At the HSE06 ΔSCF on r²SCAN+rVV10 geometries level, a C atom (in CO; bonded to O, and to N and Si of the surface) of reacted CO (inserted into a surface Si-N bond) on amorphous Si3N4 with 4.3 F and 4.3 NH per nm² (coverage 0.86 per nm²) (remark: not checked against measurements; one small patch, and a learned potential made the glass; the surface is metastable, as it has a lower form; other products may be lower; less sure, as electrons probably drifted into a level that the hole pulls down) shows a ΔBE(C 1s) vs. C bonded to O in CO(g) of -4.45 eV.

According to r²SCAN ΔSCF on r²SCAN+rVV10 geometries, a C atom (in a molecule with no bond to the surface; bonded to 4 C) of intact adsorbed tBuCOOH on α-cristobalite SiO2(101) with 2.4 OSiMe3 and 2.4 OH per nm² (coverage 0.61 per nm²) (remark: not checked against measurements; one of several forms of this termination; at best metastable, as a reacted form is lower) has a core-level C 1s binding-energy shift (relative to C bonded to 4 C in gaseous tBuCOOH) of -0.76 eV, an initial-state part of the C 1s shift (relative to C bonded to 4 C in gaseous tBuCOOH) of -0.02 eV and a final-state (screening) part of the C 1s shift (relative to C bonded to 4 C in gaseous tBuCOOH) of -0.74 eV.

At the PBEsol ΔSCF on r²SCAN+rVV10 geometries level, a C atom (in C8H10O2Ru; bonded to 2 H, C and Ru; one of 2 alike) of the adsorbed product of the step Ru(dmbd)(CO)3 → Ru(dmbd)(CO)2* + CO* (dmbd = 2,3-dimethylbutadiene) on clean (110) surface of tungsten (at a coverage of 0.88/nm²) (remark: not checked against measurements; the product may have lower forms; a charge-transfer final state, so the main line may lie higher) shows a core-level C 1s binding-energy shift (relative to C bonded to 2 H, C and Ru in gaseous Ru(dmbd)(CO)3, after adding the adsorbate-free surface's work function) of -1.22 eV.

At the PBEsol ΔSCF on r²SCAN+rVV10 geometries level, a C atom (in C6H17HfN3; bonded to 3 H and N; one of 5 alike) of the adsorbed product of the step O-Hf(NMe2)3* + O → O-Hf(NMe2)2(NMeCH2)* + OH (earlier: Hf(NMe2)4 binds at O-H and loses NMe2 as HNMe2) on hydroxylated m-HfO2(-111) with terminal and bridging OH coverages of 2.3 and 2.3 nm⁻² (at a coverage of 0.76/nm²) (remark: not checked against measurements; the product may have lower forms) shows a C 1s core-level shift (CLS) vs. C bonded to 3 H and N in gas-phase TDMAH, averaged over 8 such atoms of -0.29 eV.

According to r²SCAN ΔSCF, Ga on Si's site next to Ga on Si's site in 4H-SiC [P63mc] (4H polytype, charge 0, on the Si site with 4 C at 1.89 to 1.90 Å, atom: C with 3 Si at 1.85 to 1.86 Å and 1 Ga at 1.98 Å, 2.0 Å from the defect) (remark: such values missed their lab check; the ground state's spin is unsure; less sure, as charge may have moved towards the hole) has a carbon 1s core-electron binding energy minus its value at the same site in the defect-free lattice of -0.50 eV, a C 1s core-level binding energy shift relative to the average over C sites in the perfect crystal of -0.53 eV and a final-state relaxation contribution to the C 1s BE shift from the perfect-lattice value at the same site of -0.18 eV.

According to HSE06 ΔSCF on r²SCAN+rVV10 geometries, a C atom (bonded to 3 H and Si; one of 3 alike) of intact adsorbed SiMe3Cl on bare a-Al2O3 (at a coverage of 0.90/nm²) (remark: not checked against measurements; one small patch, and a learned potential made the glass; at best metastable, as a reacted form is lower) has a C 1s core-electron binding energy shift (ΔCEBE) from the C site with 3 H and one Si as bonded neighbours in an isolated SiMe3Cl molecule of 0.22 eV.

At the r²SCAN ΔSCF on r²SCAN+rVV10 geometries level, a C atom (in C12H29N3Ta; bonded to 2 H, N and C; 2.4 Å above the adsorbate-free surface's top heavy atom; one of 3 alike) of the adsorbed product of the step O-H* + Ta(NtBu)(NEt2)3 → O-Ta(NtBu)(NEt2)2* + HNEt2 on (0001) face of hexagonal-phase La2O3 after hydroxylation, with OH at an areal density of 10.0 nm⁻² (at a coverage of 0.83/nm²) (remark: not checked against measurements; one of several forms of this termination; the surface is metastable, as it has a lower form; the product may have lower forms; a little less sure, as it converged slowly) shows a core-level C 1s binding-energy shift (relative to C bonded to 2 H, N and C in gaseous Ta(NtBu)(NEt2)3, a mean over 6 such atoms) of -1.39 eV and a final-state (screening) part of the C 1s shift (relative to C bonded to 2 H, N and C in gaseous Ta(NtBu)(NEt2)3, a mean over 6 such atoms) of -0.90 eV.

At the HSE06 ΔSCF level, a C atom (bonded to 1 O at 1.40 Å and 3 C at 1.63 to 1.67 Å; bonded to the added O; 0.9 Å into the 4H-SiC from the interface at the Si face (0001) of 4H-SiC) at a regular C-C bond with added O (charge 0; 0.5 Å into the 4H-SiC from the interface at the Si face (0001) of 4H-SiC) in a stack of SiO2/4H-SiC (polar faces, model 4) (remark: atoms' shifts narrowly missed their lab check; one small model of the interface; a bond of the stack has broken; the named bond stays whole, and another breaks) shows a C 1s XPS chemical shift from the mean binding energy in the defect-free 4H-SiC interior of 4.27 eV.